Calculated properties

Task: estimate the r²SCAN result for tetragonal Cr1 H4 V1 (space group I4₁/amd).
Answer: density 4.61 g/cm³, ΔE vs. competing phases -23 meV atom⁻¹, cohesion energy 3.08 eV per atom and electronic density of states at the Fermi level N(EF) 0.23 per eV per atom

Q: What does an optimally tuned hybrid with spin-orbit coupling give for monoclinic In1 K1 Sc2 Te4 (space group C2/m)?
A: The calculated VBM–CBM gap is 1.19 eV.

Task: estimate the PBE result for tetragonal Sb1 Si1 Zr1 (space group P4/nmm) (compare: mixture).
Answer: bandgap (GGA-PBE) 0.00 eV

Q: What does r²SCAN+rVV10 give for trigonal As7 K4 Li3 O42 Te7 (space group P312)?
A: The shear modulus G is 39 GPa and the modulus of elasticity in tension is 101 GPa.

Task: estimate the PBE result for triclinic Hf3 Mn2 O13 Ta2 (space group P1).
Answer: density 8.89 g/cm³, ΔE vs. competing phases 62 meV atom⁻¹ and cohesion energy 6.98 eV per atom

Q: What does PBE give for monoclinic yttrium cyanamide (space group C2/m)?
A: The density is 2.69 g/cm³, the ΔE vs. competing phases is 7 meV atom⁻¹ and the cohesion energy is 6.57 eV per atom.

Task: estimate the r²SCAN+rVV10 result for orthorhombic Ag1 F4 (space group Fdd2).
Answer: density 4.74 g/cm³ and cohesion energy 2.26 eV per atom

Task: estimate the r²SCAN+rVV10 result for rhombohedral Br15 La2 Tl3 (space group R32).
Answer: formation energy -1.15 eV per atom

Q: What does r²SCAN give for monoclinic F6 La1 Tl1 (space group P2₁/m)?
A: The formation energy is -3.24 eV per atom.

Q: What does r²SCAN give for rhombohedral rhodium(VI) oxide (space group R3̄c)?
A: The spin polarisation of the current along its most favourable direction is 0.0 %, the maximum altermagnetic spin splitting is 0.00 eV and the average altermagnetic spin splitting is 0.000 eV.

Measurements on NiSe (phase not stated) find a formation enthalpy of -14.1 kcal/mol (298 K).
Task: estimate the r²SCAN result for tetragonal nickel monoselenide (space group P4/nmm).
Answer: formation energy -0.27 eV per atom

Task: estimate the r²SCAN+rVV10 result for monoclinic Mn1 N3 P1 Zn1 (space group Cc).
Answer: maximum local magnetic moment 3.85 Bohr magnetons, saturation magnetisation μ_0M_s 0.00 T and energy gain of the FM state over the most stable alternative spin configuration -141.6 meV per magnetic atom

Q: What does r²SCAN+U give for tetragonal Cl5 Ni1 Tl2 (space group P4/mmm)?
A: The calculated lowest direct bandgap is 0.48 eV.

Q: What does r²SCAN+rVV10 give for monoclinic Cl6 Cu1 K1 Rb2 (space group P2₁/c)?
A: The energy cost of Cl₂ loss is 0.61 eV per molecule and the weight fraction released as Cl₂ in the first step is 7.3 %.

Task: estimate the r²SCAN result for cubic Ba3 O12 Os2 Ti2 (space group Pn3̄m).
Answer: net spin moment 0.00 μ_B/atom

Q: What does r²SCAN give for monoclinic B1 Pt2 (space group Pc) (no spin)?
A: The calculated VBM–CBM gap is 0.00 eV.

Experimentally, MnF3 (C2/c) has a density of 3.701 g/cm³ (monoclinic, VF3 type, powder, 291 K, X-ray diffraction).
Task: estimate the r²SCAN+U result for monoclinic manganic fluoride (space group C2/c).
Answer: density 3.66 g/cm³ and ΔE vs. competing phases -81 meV atom⁻¹

Task: estimate the HSE06 result for triclinic F7 Ge1 Li1 Th1 (space group P1).
Answer: calculated VBM–CBM gap 6.19 eV

Task: estimate the PBE result for orthorhombic Si1 Ti1 Y1 (space group Pnma).
Answer: net spin moment 0.36 μ_B/atom

Task: estimate the r²SCAN+rVV10 result for Sr(OH)F·2H2O (space group Pmc21).
Answer: V/N 9.5 Å^3/atom

Task: estimate the r²SCAN result for cubic Ba1 K1 O6 Re2 (space group Fm3̄m).
Answer: density 8.57 g/cm³, cohesion energy 5.59 eV per atom and electronic density of states at the Fermi level N(EF) 0.378 per eV per atom

Task: estimate the r²SCAN result for RbSrBr3 (space group Pnma).
Answer: electronic part of the relative permittivity at the r²SCAN level 2.72

Q: What does r²SCAN give for trigonal Ag1 Au1 Sb2 Yb2 (space group P3m1) (no spin)?
A: The V/N is 24.2 Å^3/atom.

Task: estimate the r²SCAN result for Cs2Cu3ZrF12 (space group R-3m).
Answer: density 4.26 g/cm³, ΔE vs. competing phases 1 meV atom⁻¹ and cohesion energy 4.39 eV per atom